Calculated properties

iron gallium germanide (Fe8GaGe2) (Immm)
functional: PBEsol
remark: doubtful: it relaxed to a cell whose proportions differ from the given one's by over 8%
volume: 12.1 Å³/atom

PtPdGeSi (Pm), +2% uniaxial strain along [001]
functional: PBEsol
volume: 15.5 Å³/atom